BaZnGa (space group P-6m2) by r²SCAN → interband ε2 (0.5 eV) 16, interband ε2 (0.75 eV) 26, interband ε2 (1 eV) 34, interband ε2 (1.25 eV) 25, interband ε2 (1.5 eV) 20, interband ε2 (2 eV) 8.6
NiSnO3 (space group R-3) by r2SCAN+U → sizes of spin moments (with spin-orbit coupling, Ni) 1.71 μB
half-Heusler LiGaSi by r2SCAN shifted to the HSE06 gap → refractive index at long wavelengths 3.97, electronic permittivity 15.7, refractive index at 589 nm 5.76, onset of direct absorption at 1 per μm 2.14 eV, calculated onset above band gap 1.59 eV, onset of direct absorption at 10 per μm 2.16 eV
Ir2PtZn6 (space group P6/mmm) by r²SCAN → energy of formation -0.29 eV/atom
titanite-type CaSi2O5 (space group C2/c) by r²SCAN → electrons per atom (filled shells, Si 3p) 0.9, band centre from the valence band top (filled shells, Si 3p) -5.44 eV, electrons per atom (filled shells, O 2p) 5.2, band centre from the valence band top (filled shells, O 2p) -3.13 eV
Tl4GeSiS6 (space group P1) by r2SCAN+rVV10 → electrons per atom (filled shells, Si 3p) 2.2, electrons per atom (filled shells, S 3p) 4.6, band centre from the valence band top (filled shells, S 3p) -2.39 eV
C12H12DyNaO12 (space group C2221) by r2SCAN+rVV10 shifted to the HSE06 gap → refractive index at long wavelengths 1.68, electronic permittivity 2.82, refractive index at 589 nm 1.72, birefringence at long wavelengths 0.205, birefringence at 589 nm 0.243, Abbe number 26
Rb2NaAsCl6 (space group I4/m) by r2SCAN+rVV10 → hole mass (in the ab plane) 5.4 m_e, hole mass (along c) 1.7 m_e
Sc8MgZr2 (space group C2/m) by r²SCAN → shear modulus 28.1 GPa, Young's modulus 72.3 GPa, Poisson ratio 0.29, density 3.49 g/cm³, hydrostatic bulk modulus 57.3 GPa, universal anisotropy index 2.3
Ca3AlO (space group Pm-3m) by r²SCAN → states at the Fermi level per eV per atom of its element (Ca 3d) 0.41, states at the Fermi level per eV per atom of its element (Al 3p) 1.29, states at the Fermi level per eV per atom of its element (O 2p) 0.012
V2Se3 (space group P-1) by r²SCAN → bulk over shear modulus 1.65, longitudinal sound speed 4.63 km/s, transverse sound speed 2.68 km/s, mean sound speed 2.98 km/s, Debye temperature 325 K, minimum lattice thermal conductivity 0.75 W/(m K)
ScHfFeRu (space group P4mm) by r²SCAN → electrons per atom (filled shells, Sc 3d) 1.9, band centre from the Fermi level (filled shells, Sc 3d) -1.78 eV, electrons per atom (filled shells, Hf 5d) 3.1, band centre from the Fermi level (filled shells, Hf 5d) -2.42 eV, electrons per atom (filled shells, Fe 3d) 6.8, band centre from the Fermi level (filled shells, Fe 3d) -1.90 eV
La6IrAg2 (space group P21/c) by r²SCAN → nearest neighbours (La–Ir) 2.81 Å, nearest neighbours (La–Ag) 3.13 Å
SrGa2P2 (space group P21/c) by r²SCAN → nearest neighbours (Ga–P) 2.40 Å, nearest neighbours (Sr–P) 3.06 Å
K2LiInAs2 (space group Cmce) by r2SCAN+rVV10 → elastic constant (C44) 13.7 GPa, elastic constant (C55) 26.2 GPa, elastic constant (C66) 13.0 GPa
CaRuCuSi2 (space group I-4m2) by r²SCAN → volume 16.3 Å³/atom
calcium hexafluorotitanate (space group C2/m) by r²SCAN → energy of formation -3.91 eV/atom
As4Se2S3 (space group C2/c) by r2SCAN+rVV10 → mean electron mass 0.65 m_e
YbLu2Po4 (space group P2/m) by r2SCAN+rVV10 → electrons per atom (filled shells, Yb 5d) 1.7, band centre from the Fermi level (filled shells, Yb 5d) -5.05 eV, electrons per atom (filled shells, Yb 4f) 13.9, band centre from the Fermi level (filled shells, Yb 4f) -0.15 eV, electrons per atom (filled shells, Lu 5d) 1.9, band centre from the Fermi level (filled shells, Lu 5d) -3.53 eV
Ag2In6Sn (space group C2/m) by r²SCAN → interband ε2 (3 eV) 7.9, interband ε2 (5 eV) 1.8
SrZn2Al6 (space group P4/mmm) by r²SCAN → field gradient Vzz (Sr) 1.46 ×10²¹ V/m², field gradient's asymmetry (Sr) 0.00, quadrupole coupling size (Sr) 10.8 MHz, highest NQR line (Sr) 1.80 MHz, field gradient Vzz (Zn) -2.69 ×10²¹ V/m², field gradient's asymmetry (Zn) 0.00
PtRh2S4 (space group Fd-3m) by r²SCAN → colour CIELAB (L*) 74, colour CIELAB (a*) 2, colour CIELAB (b*) -1, colour CIELAB (C*) 2
Y3P2Se (space group I4/mmm) by r²SCAN → colour CIELAB (L*) 59, colour CIELAB (a*) -2, colour CIELAB (b*) -5, colour CIELAB (C*) 5
SrAg3In4 (space group P4/mmm) by r²SCAN → energy of formation -0.23 eV/atom